| compound | symmetry | system | theory | calculated energy band gap [eV] | experiment |
|---|---|---|---|---|---|
| InGaP2 | P3m1 | +5.4% shear strain between [1-100] and [11-20] | PBE0@PBE | 1.93 | unstrained InGaP2 (phase not stated): band gap = 1.8 eV |